With r2SCAN ΔSCF on r2SCAN+rVV10 geometries, we obtain for an N atom (in C9H17N2Zr; bonded to 2 C and Zr, and to Ti of the surface; one of 2 alike) of the adsorbed product of the step ZrCp(NMe2)3 → Zr(C5H5)(NMe2)2* + NMe2* on clean (100) surface of TiN (adsorbate coverage of 0.86 per nm²) (remark: not checked against measurements; the program warned about the relaxation's electronic state; the product may have lower forms) a core-level N 1s binding-energy shift (relative to N bonded to 2 C and Zr in gaseous ZrCp(NMe2)3, a mean over 3 such atoms, after adding the adsorbate-free surface's work function) of -1.07 eV, an initial-state part of the N 1s shift (relative to N bonded to 2 C and Zr in gaseous ZrCp(NMe2)3, a mean over 3 such atoms, after adding the adsorbate-free surface's work function) of 0.85 eV and a final-state (screening) part of the N 1s shift (relative to N bonded to 2 C and Zr in gaseous ZrCp(NMe2)3, a mean over 3 such atoms, after adding the adsorbate-free surface's work function) of -1.92 eV. With r2SCAN ΔSCF on r2SCAN+rVV10 geometries, we obtain for an N atom (bonded to C and Ta) of intact adsorbed Ta(NtBu)(NEt2)3 on clean (0001) surface of β-Si₃N₄ (adsorbate coverage of 0.67 per nm²) (remark: not checked against measurements; the surface is metastable, as it has a lower form) a core-level N 1s binding-energy shift (relative to N bonded to C and Ta in gaseous Ta(NtBu)(NEt2)3) of 1.48 eV, an initial-state part of the N 1s shift (relative to N bonded to C and Ta in gaseous Ta(NtBu)(NEt2)3) of 2.42 eV and a final-state (screening) part of the N 1s shift (relative to N bonded to C and Ta in gaseous Ta(NtBu)(NEt2)3) of -0.94 eV. Calculations on an N atom (bonded to 2 C and Ga; accepting an H bond from O; one of 3 alike) of intact adsorbed Ga(NMe2)3 on hydroxylated α-Al2O3(0001), with 15.3 bridging OH per nm² (coverage 0.73 per nm²) with HSE06 ΔSCF on r2SCAN+rVV10 geometries (remark: not checked against measurements) yield a core-level N 1s binding-energy shift (relative to N bonded to 2 C and Ga in gaseous Ga(NMe2)3) of -1.26 eV. With r2SCAN ΔSCF on r2SCAN+rVV10 geometries, we obtain for an N atom (in C6H18N3Sn; bonded to 2 C and Sn; one of 2 alike) of reacted Sn(NMe2)4 (split into C6H18N3Sn (on Cu) and C2H6N (on Cu)) on bare Cu(111) (coverage 0.67 per nm²) (remark: not checked against measurements; other products may be lower) a core-level N 1s binding-energy shift (relative to N bonded to 2 C and Sn in gaseous Sn(NMe2)4, after adding the adsorbate-free surface's work function) of -1.05 eV, an initial-state part of the N 1s shift (relative to N bonded to 2 C and Sn in gaseous Sn(NMe2)4, after adding the adsorbate-free surface's work function) of 0.80 eV and a final-state (screening) part of the N 1s shift (relative to N bonded to 2 C and Sn in gaseous Sn(NMe2)4, after adding the adsorbate-free surface's work function) of -1.85 eV. With r2SCAN ΔSCF on r2SCAN+rVV10 geometries, we obtain for an N atom (in NH4, which has no bond to the surface; bonded to 4 H; donating 3 H bonds to O) of reacted NH3 (turned into NH4 (with H from the slab, with no bond to the surface)) on AlN(0001), with OH on three in four of the top Al atoms and H2O on the rest (coverage 1.00 per nm²) (remark: not checked against measurements; the slab has an unscreened polarization field; the surface is metastable, as it has a lower form; other products may be lower) a core-level N 1s binding-energy shift (relative to N bonded to 3 H in gaseous NH3) of 0.50 eV, an initial-state part of the N 1s shift (relative to N bonded to 3 H in gaseous NH3) of 2.17 eV and a final-state (screening) part of the N 1s shift (relative to N bonded to 3 H in gaseous NH3) of -1.67 eV. With HSE06 ΔSCF on r2SCAN geometries, we obtain for the Hᵢ–Sc_Ga complex in wurtzite gallium mononitride (P6₃mc) (charge +1, atom: N with 1 H at 1.03 Å, 3 Ga at 2.05 to 2.06 Å and 1 Sc at 2.15 Å, 1.0 Å from the defect) (remark: such values missed their lab check) a core-level N 1s binding-energy shift (relative to the perfect crystal) of 1.57 eV. Calculations on an N atom (in C4H12N2Zr; bonded to 2 C and Zr; accepting an H bond from O) of the adsorbed product of the step O-H* + O-Zr(NMe2)3* → (O)2Zr(NMe2)2* + HNMe2 (earlier: Zr(NMe2)4 binds at O-H and loses NMe2 as HNMe2) on hydroxylated monoclinic ZrO₂(1̄11) surface (4.5 bridging OH/nm²) (adsorbate coverage of 0.75 per nm²) with r2SCAN ΔSCF on r2SCAN+rVV10 geometries (remark: not checked against measurements; the product may have lower forms) yield a core-level N 1s binding-energy shift (relative to N bonded to 2 C and Zr in gaseous Zr(NMe2)4) of -0.53 eV, an initial-state part of the N 1s shift (relative to N bonded to 2 C and Zr in gaseous Zr(NMe2)4) of 0.48 eV and a final-state (screening) part of the N 1s shift (relative to N bonded to 2 C and Zr in gaseous Zr(NMe2)4) of -1.01 eV. With PBEsol ΔSCF on HSE06 geometries, we obtain for an N atom (bonded to 4 Ga at 1.93 to 1.97 Å; 3.2 Å from the defect's centre; 6.2 Å into the GaN from the interface at the N face (000-1) of GaN) at an N vacancy (charge +1; 6.2 Å into the GaN from the interface at the N face (000-1) of GaN) in a stack of pseudomorphic Al0.25Ga0.75N on GaN(0001) (remark: atoms' shifts narrowly missed their lab check; one small model of the interface; the alloy is an ordered stand-in) a core-level N 1s binding-energy shift (relative to the same atom without the defect) of 0.36 eV, an initial-state part of the N 1s shift (relative to the same atom without the defect) of 0.45 eV and a final-state (screening) part of the N 1s shift (relative to the same atom without the defect) of -0.09 eV.